Computed values

According to r2SCAN, Sr2Ca2As2O (space group Cmm2) (-1% biaxial strain in the (100) plane) has a m_e* of 0.30 m0.

At the PBE level, rhombohedral NaBiTe2 (space group R3m) shows a m_e* of 0.37 m0.

At the PBEsol level, rhombohedral ordered Sn0.4Ge0.6Se0.6Te0.4 (space group R3m) (remark: doubtful: the gap is so narrow that the bands may be inverted) shows a m_e* of 0.10 m0.

According to LDA, a 2D sheet of ordered W0.5Mo0.5S1.5Se0.5 has a m_e* of 0.40 m0.

At the PBE level, trigonal AlB3N4 (space group P3m1) (+2% biaxial strain in the (11-20) plane, other dimensions held) shows a m_e* of 0.81 m0.

According to r2SCAN, tetragonal ordered AlAs0.5Sb0.5 (space group P-4m2) (-2% uniaxial strain along [100]) has a m_e* of 0.19 m0.

According to revPBE, orthorhombic ordered SnHf0.5Ti0.5O3 (space group Amm2) (-1.2% uniaxial strain along [001]) has a m_e* of 1.00 m0.

According to PBE, monoclinic SiO2 (space group C2/c) (+0.8% biaxial strain in the (010) plane) has a m_e* of 0.54 m0. Experiment gives SiO2 (amorphous) an electron mass of 0.5 m_e (film, tunnelling effective mass, thermally grown thin oxide, Fowler-Nordheim tunnelling).

According to SCAN, tetragonal MgSn3O4 (space group P4mm) (at 1 GPa) has a m_e* of 0.43 m0.

According to SCAN, monoclinic Al6AsSb5 (space group Cm) (remark: doubtful) has a m_e* of 0.15 m0.

At the r2SCAN level, orthorhombic ordered Mo0.25W0.75Te2 (space group Imm2) (-1.5% uniaxial strain along [001]) (remark: doubtful) shows a m_e* of 0.44 m0.

According to PBE+D3(BJ), monoclinic MgSnO2 (space group Pm) has a m_e* of 0.59 m0.